Crystal & Space group & Case & Functional & Remark & Result \\
\hline
SrCaYBiO$_6$ & P$\bar{1}$, no. 2 & - & r²SCAN & - & electronic part of the relative permittivity at the r²SCAN level 4.17 \\
Cs2WO4 & Pnma & (111) surface & r2SCAN+rVV10 & - & γ$_{surf}$ 0.34 J m-2 \\
HfS$_3$ (hafnium trisulphide) & P2$_1$/m, no. 11 & - & HSE & - & valence-band DOS effective mass m$_d$* from HSE06 1.99 m₀; N$_v$*K* for holes (HSE06) 3.5; HSE06 hole effective mass along the lightest direction 0.38 m₀; m$_h$* in the heaviest direction (HSE06) 4.40 m₀; minimum vertical separation between the two highest valence bands near the VBM (HSE06) 0.08 eV; assured hole Fermi surface complexity factor (HSE06) 3.5 \\
MnGa$_2$S$_4$ (manganese gallium sulfide) & I$\bar{4}$, no. 82 & temperature: 300 & HSE & without scattering by spins & phonon thermal conductivity in the direction of highest conductivity at 300 K from HSE06 Boltzmann transport calculations 14.80 W/m-K; mean lattice contribution to the thermal conductivity at 300 K with all elements monoisotopic (Boltzmann equation, HSE06) 11.94 W/m-K; lattice contribution to the a-axis thermal conductivity at 300 K (HSE06 + BTE) 10.30 W/m-K; b-axis lattice thermal conductivity at 300 K (HSE06, phonon BTE) 10.30 W/m-K; κ$_L$ along c at 300 K (HSE06, phonon BTE) 14.80 W/m-K \\
Bi$_2$OSe$_2$ & P4/nmm, no. 129 & - & AMSET without the carriers' screening of phonons (r2SCAN's bands fitted to HSE06's, with spin-orbit coupling) & - & polar optical phonon (POP) fraction of intrinsic hole scattering at 300 K 95 %; p-type power factor anisotropy at 300 K (AMSET, best-axis peak over worst-axis value at the same doping) 1000; p-type PF_max (AMSET, best axis, 300 K) 22.3 μW/(cm K²); AMSET-predicted p-type electrical conductivity at a carrier density of 10¹⁹ cm⁻³ and T = 300 K 196 S/cm; hole mobility at p = 10¹⁹ cm⁻³ and 300 K (AMSET) 122 cm2/V·s \\
MgZnTeSe & R3m, no. 160 & - & r2SCAN+rVV10 & - & bulk modulus B$_0$ 51 GPa \\
defect chalcopyrite cadmium selenogallate & I$\bar{4}$, no. 82 & (101) surface plane & r²SCAN & - & γ$_{surf}$ 0.46 J m-2 \\
Sm$_2$Pd$_3$Si$_5$ & Ibam, no. 72 & - & r²SCAN & - & modulus of elasticity in shear 66 GPa; tensile modulus 170 GPa \\
SrAl$_2$Ge$_2$ & P$\bar{3}$m1, no. 164 & - & r²SCAN & - & modulus of elasticity in shear 45 GPa; tensile modulus 109 GPa \\
Be$_2$Ge$_2$AsP$_3$ & C2, no. 5 & - & the Bethe-Salpeter equation for an X-ray absorption spectrum (on r2SCAN's bands) & - & σ$_{abs}$ at the first Be K-edge XAS peak (BSE) 4.60 Mb \\
Hf$_3$SnO$_8$ & P2, no. 3 & (11$\bar{1}$) surface plane & r2SCAN+rVV10 & - & γ$_{surf}$ 1.73 J m-2 \\
Mg2B & P-3m1 & - & GGA-PBEsol & - & formation enthalpy -0.05 eV atom⁻¹ \\
orthorhombic germanium(II) sulfide & - & - & strained cells' stresses (r2SCAN+rVV10) & - & AMSET input longitudinal modulus 62 GPa \\
Li2VF6 & P42/mnm & - & r²SCAN & - & bulk modulus B$_0$ 57 GPa \\
ZrFeCo & Imma & - & r2SCAN+DMFT at 600 K with a fixed double counting & - & T$_{vis}$ of a 10 nm metal film from DMFT 14 %; PM-phase bandgap E$_g$ in the DMFT calculation of optical spectra 0.0 eV; DMFT optical conductivity integrated up to 0.5 eV, normalized to the band-structure value 98 %; DMFT absorption coefficient at 5000 nm 27.3 per μm; DMFT reflectance at 5000 nm 83 %; flat-surface solar absorptivity calculated by DMFT 32.7 % \\
KPt$_2$In$_5$ & Immm, no. 71 & - & r²SCAN & - & formation enthalpy -0.46 eV atom⁻¹ \\
Nb$_3$SBr$_6$Cl & P3m1, no. 156 & - & r2SCAN+rVV10 & - & ρ 5.02 g/cc; energy above the convex hull of competing phases 10 meV atom⁻¹; cohesive energy E$_c$ 4.31 eV atom⁻¹ \\
Sm$_3$GaO$_6$ & Cmc2$_1$, no. 36 & - & r²SCAN & 4f moments left out & net magnetic moment μ 0.00 μB per atom \\
orthorhombic rhodium monogermanide & - & - & r²SCAN & - & modulus of elasticity in shear 66 GPa; tensile modulus 175 GPa \\
Ca3Ga2N4 & C2/c & - & HSE & - & valence-band DOS effective mass m$_d$* from HSE06 0.89 m₀; N$_v$*K* for holes (HSE06) 1.3; HSE06 hole effective mass along the lightest direction 0.36 m₀; m$_h$* in the heaviest direction (HSE06) 1.69 m₀; minimum vertical separation between the two highest valence bands near the VBM (HSE06) 0.23 eV; assured hole Fermi surface complexity factor (HSE06) 1.3 \\
CaCrO$_4$ (calcium chromate(VI)) & I4$_1$/amd, no. 141 & - & r²SCAN & - & Λ at κ$_{cum}$/κ$_L$ = 0.5 (r2SCAN phonon BTE, 300 K) 19.7 nm; four-phonon scattering fraction for heat-carrying modes at 300 K from the Boltzmann transport equation with r2SCAN 16.4 % \\
SrMo$_2$O$_4$(AsO$_4$)$_2$ & P2$_1$/c, no. 14 & - & r²SCAN & - & bulk modulus B$_0$ 60 GPa \\
W$_2$Ir$_2$PtB$_5$ & Imm2, no. 44 & - & r²SCAN & - & ρ 15.44 g/cc; energy above the convex hull of competing phases 17 meV atom⁻¹; cohesive energy E$_c$ 7.03 eV atom⁻¹; electronic density of states at the Fermi level N(E$_F$) 0.33 per eV per atom \\
chalcopyrite CuAlSe2 & I-42d & - & first-order quasi-harmonic phonons in HSE06 (with r2SCAN's k-mesh correction) & - & highest directional linear thermal expansivity at T = 300 K calculated with HSE06 11.8 ppm/°C \\
AgMgInS$_3$ & Cm, no. 8 & - & r2SCAN+rVV10 & - & atomic volume 23.6 Å³ per atom \\
fluorite cadmium(II) fluoride & Fm$\bar{3}$m, no. 225 & - & G₀W₀@r2SCAN, before the exciton & - & calculated QP gap E$_g$ (G₀W₀, no e–h interaction) 6.50 eV \\
Y$_3$As$_2$Te & P$\bar{3}$m1, no. 164 & - & the Boltzmann equation for a metal (on r2SCAN's electron-phonon coupling, with PBEsol's spin-orbit correction) & - & electron mean free path λ at 300 K (r2SCAN, with any SOC correction) 15.1 nm; phonon contribution to the electrical resistivity at 300 K 20.23 micro-ohm cm; electrical resistivity of a square nanowire 8 nm wide at 300 K (r2SCAN, with any SOC correction) 42.2 micro-ohm cm; r2SCAN Drude scattering time τ of electrons at 300 K, including any SOC correction 20.8 fs; resistivity anisotropy ρ$_{max}$/ρ$_{min}$ (r2SCAN, with any spin-orbit correction) 2.98; r2SCAN electron-phonon resistivity at 300 K in the lowest-resistivity direction, including any SOC correction 15.75 micro-ohm cm \\
Ba$_3$Sc$_2$F$_{12}$ & Immm, no. 71 & - & r²SCAN & - & atomic volume 17.3 Å³ per atom \\
Nb$_4$GaC$_2$ & Cmcm, no. 63 & - & linear response in r2SCAN & - & EPC constant λ 0.43 \\
SrTiGeO5 & P21/c & - & r²SCAN & - & formation enthalpy -2.86 eV atom⁻¹ \\
RbAgHfTe$_3$ & P2$_1$/m, no. 11 & - & derived from AMSET without the carriers' screening of phonons (r2SCAN's bands fitted to HSE06's, with spin-orbit coupling), and from the phonons' Boltzmann equation (r2SCAN+rVV10) & - & figure of merit zT at 600 K and optimal electron doping, with κ$_l$ scaled from its 300 K value 0.424 \\
Rb$_2$Sn(OH)$_6$ (rubidium hexahydroxostannate(IV)) & R$\bar{3}$, no. 148 & - & DD-r2SCANH with spin-orbit coupling & - & difference between the lowest direct and fundamental band gaps (E$_{dir}$ − E$_g$) in DD-r2SCANH 0.00 eV \\